We ran TASK on an oxygen vacancy (V_O) in the vicinity of the β-Ga₂O₃(-201)/amorphous SiO₂ interface (layer: amorphous SiO₂, distance from interface 2: 1.3 Å, bonded atoms: 2 Si) (remark: one site in one model; the same calculation in HSE06 missed its lab check) and found that its U_eff = E(q+1) + E(q−1) − 2E(q) at q = +1 is -1.36 eV. When the etch step CHF3(g) → CF2 (near the surface, with no covalent bond to it) + F (on 2 Ga) + H (on 1 O) (CHF3 breaking its C-F bond) on clean (010) face of beta-Ga₂O₃ (1.37 nm² supercell) is calculated with r2SCAN+rVV10 (remark: other bonds change too; the surface is metastable, as it has a lower form), the scissile F–C bond length in the transition structure is 1.94 Å and the lower limit on the imaginary-mode frequency ν_i at the saddle point is 301 cm⁻¹. We ran ωB97X-D3(BJ) on the encounter complex in the gas-phase protolytic reaction of InF₃ with HBr yielding InBrF₂ and HF (2S+1 = 1) and found that its S − S(separated reactants) at 298 K and 1 bar is -113.2 J/(mol K) and its Σq_Hirshfeld (atoms of reactant 1) is -0.27 e. We ran transition-state theory on PBEsol with r2SCAN+rVV10's prefactor on an isolated B adatom on Ta(110) (remark: the same calculation in r2SCAN+rVV10 missed its lab check on barriers) and found that its single-path hopping rate in the most favourable direction at 25 °C is 9.6e-06 s⁻¹, its single-path hopping rate in the most favourable direction at 100 °C is 0.038 s⁻¹, its single-path hopping rate in the most favourable direction at 250 °C is 490 s⁻¹ and its single-path hopping rate in the most favourable direction at 400 °C is 94000 s⁻¹. When a single Cl atom inserted into amorphous TiN (averaged over supercells, no ZPE correction) is calculated with PBEsol on rescaled r2SCAN geometries (remark: not checked against measurements; one hop may have a higher saddle; an unconverged hop may be higher; the chain of hops may not join up in DFT; for H in metallic glasses such barriers are mostly above the measured ones; a learned potential made the glass), the E_a,perm (per atom, vs. Cl₂ gas) is 2.15 eV. We ran LAK on r2SCAN geometries on an O atom (bonded to 1 In and 2 Zn; 3.34 Å from the defect) at an O vacancy holding one H (charge -1; as H on metal; the missing O was bonded to 1 In and 2 Zn; nearest metals Zn at 1.6 Å, Zn at 1.8 Å, In at 1.8 Å, Zn at 2.8 Å and In at 2.9 Å) in amorphous 1:1:4 indium-gallium-zinc oxide (remark: such values missed their lab check; a learned potential made the glass; metals trap two of the electrons, and in HSE06 such forms are almost never as stable as charge +1; the sign means little, as η is near 1) and found that its ¹⁷O QCC (C_Q) is 3.01 MHz. We ran transition-state theory with Eckart tunneling on PBE0-D3(BJ)//ωB97X-D3(BJ) on the gas-phase reaction of Co(acac)2 with SiHCl₃ to form Co(SiCl₃)(acac) and acetylacetone (Hacac) (Hacac: acetylacetone (enol), acac: acetylacetonate) (remark: not checked against measurements) and found that its base-10 logarithm of the limiting high-pressure rate constant k_∞ in cm³ molecule⁻¹ s⁻¹ at 100 °C is -31.2, its base-10 logarithm of the limiting high-pressure rate constant k_∞ in cm³ molecule⁻¹ s⁻¹ at 200 °C is -27.8, its base-10 logarithm of the limiting high-pressure rate constant k_∞ in cm³ molecule⁻¹ s⁻¹ at 300 °C is -25.5 and its base-10 logarithm of the limiting high-pressure rate constant k_∞ in cm³ molecule⁻¹ s⁻¹ at 400 °C is -23.9. When an NbOI2-type monolayer of TaOClBr (Cl and Br on alternate bridges, with the metals paired across Cl) (relaxed from a polar start) is calculated with DFT-LDA (remark: not checked against measurements; it has no polar well), the calculated E_g is 0.8 eV.